DFT results

the reaction Ru(CH2CHCH2)* → Ru(CH2CHCH)* + H* on Ru(0001)
functional: harmonic transition-state theory on optB88-vdW//rev-vdW-DF2
remark: the same calculation in rev-vdW-DF2 missed its lab check on barriers
log10 of the forward rate coefficient in s⁻¹ at 200 °C: 7.8
log10 of the forward rate coefficient in s⁻¹ at 300 °C: 8.5
log10 of the forward rate coefficient in s⁻¹ at 400 °C: 9.0
log10 of the reverse reaction rate per site in s⁻¹ at unit coverages and 300 °C: 7.6

the reaction CH3C(CH3)N* → CH3C(CH2)N* + H* on Mo(111)
functional: harmonic transition-state theory on r²SCAN+rVV10//rev-vdW-DF2
remark: the same calculation in rev-vdW-DF2 missed its lab check on barriers
log10 of the forward rate coefficient in s⁻¹ at 200 °C: 9.0
log10 of the forward rate coefficient in s⁻¹ at 300 °C: 9.7
log10 of the forward rate coefficient in s⁻¹ at 400 °C: 10.2
log10 of the reverse reaction rate per site in s⁻¹ at unit coverages and 300 °C: 3.2